Formula & Space group & experiment & Theory & Result \\
\hline
lithium stannate & C2/c, monoclinic & - & r2SCAN & elastic shear modulus 76 GPa; elastic modulus 187 GPa \\
Na2W2O7 & I-4m2 & Na2W2O7 (Cmce): formation enthalpy = -574.8 kcal/mol, or -2.266 eV/atom (298 K) & r2SCAN+U & ΔEf -2.22 eV per atom \\
Li4FeNiSi6 & P-3m1 & - & r2SCAN & maximum local magnetic moment 1.31 Bohr magnetons; net magnetization 0.00 T; magnitude of the spin polarisation of the Fermi-level density of states 0.0 %; energy of the lowest non-ferromagnetic order relative to the ferromagnetic state -25 meV per magnetic atom \\
Li5Fe3N4 & I-42m & - & r2SCAN & mass per unit volume 3.80 g cm⁻³; cohesive energy 3.82 eV per atom \\